Computed values

[r²SCAN] InSn5 (P-1): electrons per atom (filled shells, Sn 5p) = 2.4, band centre from the Fermi level (filled shells, Sn 5p) = -3.14 eV